First-principles data

With HSE06, we obtain for a Si dangling bond (backed by three O) near the interface of SiO2 on Si0.75Ge0.25(110) strained to Si (4.3 Å into the amorphous SiO2 from interface 2, total charge 0, reaction: Si-H + HF → Si-F + H2) (remark: one path at one site in one model; not checked against measurements) an initial state (IS) energy with the noninteracting neutral passivated defect and HF gas molecule as the reference of -0.18 eV, a transition-state energy relative to the isolated neutral passivated site and gas-phase HF of 1.53 eV and a ΔE(∞), reactants and products each at infinite separation of -1.24 eV.